Calculated properties

## KNaTe (001) surface (#62), 18.7 Å film
GGA-PBE results
specific surface energy: 0.27 J m⁻²

## HfPt₂Se₅Te (#8)
GGA-PBEsol results
shear modulus (VRH average): 18.68 GPa
Young's modulus E in the Hill approximation: 46.92 GPa
Poisson's ratio (Voigt–Reuss–Hill average): 0.256
longitudinal sound velocity vl (polycrystalline): 2.564 km s⁻¹
polycrystalline transverse sound velocity: 1.469 km s⁻¹
Debye temperature ΘD from the average sound velocity: 170.2 K

## N₂TiZr (#166), W substituting for Ti, 1 in 7
r²SCAN results
ΔE_sub: 3.65 eV

## W2FeB2 (Immm)
MACE-MPA-0 (machine-learned potential) results
volume per atom: 10.5 Å^3/atom